1. orthorhombic Ag5Pt (Cmmm): r2SCAN density of states N(E) averaged over approximately EF ± 0.2 eV 0.248 states/eV per atom
2. wurtzite-derived Zn2PN3, -2% uniaxial strain along [100]: r2SCAN energy difference ΔE with respect to the unstrained lattice 3.795 meV/atom, stress along the uniaxial loading direction (positive for tension) -5.818 GPa
3. tetragonal CaIr2BP (I4mm): LDA atomic volume 14.1 Å³/atom
4. orthorhombic SnGe5 (Imm2), +4.5% biaxial strain in the (010) plane: GFN1-xTB (tight binding) softest optical mode frequency at q = 0 (negative if unstable) 58.09 cm⁻¹
5. trigonal SnPtS2Te2 (P3m1): mBEEF (remark: doubtful: it includes the strain energy of another functional's geometry) formation enthalpy -0.42 eV/atom
6. trigonal Sn3S4Se2 (P3m1): HSE06 calculated band gap 1.57 eV
7. trigonal Hf2ZrSe4Te2 (P3m1): r2SCAN+D3(BJ) formation enthalpy -1.37 eV/atom
8. monoclinic BaTa2O6 (C2/m): HSE06+BSE EB of the lowest-lying direct exciton 1.030 eV, index of refraction at 589 nm (excitons included) 2.035
9. Cu2HgSnTe4 (I-42m): HSEsol calculated band gap 0.28 eV
10. HgBiOSe (C2): WC formation enthalpy -0.65 eV/atom
11. tetragonal H8N2IBr (P4mm): SCAN+rVV10 calculated band gap 4.25 eV
12. Mg3Hf5Zr (Cm): PET-OMAD-S (machine-learned potential) bulk modulus K 68 GPa